Computed values

[RPBE//r2SCAN+rVV10] clean InAs(110) surface, neutral B atom on In's site, 1.57 nm² supercell (remark: r2SCAN+rVV10 missed its lab check): energy change on moving the atom from the sixth layer to the top layer = -0.28 eV, segregation energy, 6th atomic layer → 2nd atomic layer (negative = favourable) = -0.22 eV, energy change on moving the atom from the sixth layer to the third layer = -0.12 eV, segregation energy from the sixth to the fourth atomic layer, negative if favourable = -0.03 eV